With r2SCAN+D4, we obtain for H2 I2 Th1 in R3̄m a formation energy per atom of -1.09 eV per atom.
Calculations on sodium yttrium sulfide (NaYS₂) in R3̄m with r²SCAN yield a formation energy per atom of -2.15 eV per atom.